Calculations on Mo(CH2CHCHCH2)(a) → Mo(CH2CHCCH2)(a) + H(a) on the Mo(110) facet with optB88-vdW//rev-vdW-DF2 (remark: the same calculation in rev-vdW-DF2 missed its lab check) yield an intrinsic activation energy of the surface step, from the adsorbed reactant of 0.92 eV.
With RPBE//rev-vdW-DF2, we obtain for bond cleavage in CH3CHCH2* yielding CH3CCH2* + H* on ε-TaN(10-11) terminated by N atoms an intrinsic activation energy of the surface step, from the adsorbed reactant of 0.67 eV and a transition-state energy relative to the gas-phase reactant of -0.28 eV.
With optB88-vdW//rev-vdW-DF2, we obtain for the reaction TaCp2* → Ta(Cp)* + (Cp)* on Si-terminated TaSi2(10-12) (remark: the same calculation in rev-vdW-DF2 missed its lab check; the surface itself rearranges; the barrier may be far too high, as the path may not begin at the reactant's lowest pose) an intrinsic activation energy of the surface step, from the adsorbed reactant of 0.41 eV.
With RPBE//rev-vdW-DF2, we obtain for Co(C2H5)Cl* → CoCl* + C2H5* on Al/Co-terminated CoAl(110) (remark: the program warned about an electronic state) an intrinsic activation energy of the surface step, from the adsorbed reactant of 0.24 eV.
Calculations on Al(CH3)* → Al* + CH3* on Ni(111) with optB88-vdW//rev-vdW-DF2 (remark: the same calculation in rev-vdW-DF2 missed its lab check) yield an intrinsic activation energy of the surface step, from the adsorbed reactant of 1.28 eV.
With RPBE//rev-vdW-DF2, we obtain for BHCl2(a) → BHCl(a) + Cl(a) on the Ir(111) facet an intrinsic activation energy of the surface step, from the adsorbed reactant of 0.19 eV and a transition-state energy relative to the gas-phase reactant of 0.03 eV.
With optB88-vdW//rev-vdW-DF2, we obtain for the reaction H2* → 2 H* on Si-terminated CoSi2(111) precovered with 2.0 Co(Cp) per nm² (lateral cell area: 1.49 nm²) (remark: the same calculation in rev-vdW-DF2 missed its lab check on clean surfaces' barriers) an intrinsic activation energy of the surface step, from the adsorbed reactant of 1.08 eV, a reverse activation barrier from the separately adsorbed products of 1.32 eV and a transition-state energy relative to the gas-phase reactant of 0.95 eV.
Calculations on the elementary step NH2NH* → NH2N* + H* at the N/Ti-terminated (100) surface of TiN with optB88-vdW//rev-vdW-DF2 (remark: the same calculation in rev-vdW-DF2 missed its lab check) yield an intrinsic activation energy of the surface step, from the adsorbed reactant of 1.54 eV.
Calculations on the reaction Al(CH2CHCH2)(N(CH3)2)2* → Al(CH2CHCH2)(N(CH3)2)* + N(CH3)2* on Al/Rh-terminated RhAl(110) with RPBE//rev-vdW-DF2 yield an intrinsic activation energy of the surface step, from the adsorbed reactant of 0.74 eV and a transition-state energy relative to the gas-phase reactant of -0.33 eV.
With optB88-vdW//rev-vdW-DF2, we obtain for the elementary step cyclo[CH2CH2CH2CHCHCH]* → 1,3-CHD* + H* over Cu(111) (chd: 1,3-cyclohexadiene) (remark: the same calculation in rev-vdW-DF2 missed its lab check) an intrinsic activation energy of the surface step, from the adsorbed reactant of 0.92 eV.
With r2SCAN+rVV10//rev-vdW-DF2, we obtain for the surface reaction SiH2Cl2* → SiHCl2* + H* on the Si-terminated MnP-type RhSi(011) surface (axes b < a < c) (remark: the same calculation in rev-vdW-DF2 missed its lab check; the top lies below the separated reactants or products) an intrinsic activation energy of the surface step, from the adsorbed reactant of -0.02 eV and a transition-state energy relative to the gas-phase reactant of -0.54 eV.
With rev-vdW-DF2, we obtain for the dissociation of adsorbed SiH3SiHSiH3 into adsorbed SiH3SiH and SiH3 on the Si-terminated NiSi2(111) surface (remark: this method missed its lab check) an intrinsic activation energy of the surface step, from the adsorbed reactant of 0.50 eV.
Calculations on the reaction TiBr* → Ti* + Br* on Si-terminated TiSi(210) (axes b < c < a) with optB88-vdW//rev-vdW-DF2 (remark: the same calculation in rev-vdW-DF2 missed its lab check) yield an intrinsic activation energy of the surface step, from the adsorbed reactant of 1.08 eV.
Calculations on cleavage of fluorine from surface-bound NbF4, with NbF3 and F both staying adsorbed, on NbSi2(10-12) terminated by silicon with rev-vdW-DF2 (remark: this method missed its lab check; the surface itself rearranges) yield an intrinsic activation energy of the surface step, from the adsorbed reactant of 0.47 eV.
With RPBE//rev-vdW-DF2, we obtain for the reaction CH3OH* → CH3* + OH* on Al-terminated Al3Ta(110) (remark: a structure isn't fully relaxed; the program warned about an electronic state) an intrinsic activation energy of the surface step, from the adsorbed reactant of 0.95 eV and a transition-state energy relative to the gas-phase reactant of 0.66 eV.
With RPBE//rev-vdW-DF2, we obtain for SiCl3N(CH3)2* dissociation to SiCl2N(CH3)2* + Cl* over the hexagonal MoSi2(10-11) surface with Si termination (remark: the saddle is mainly another motion than the bond's breaking; the reactant is unbound in this method, so this means little) an intrinsic activation energy of the surface step, from the adsorbed reactant of 1.24 eV.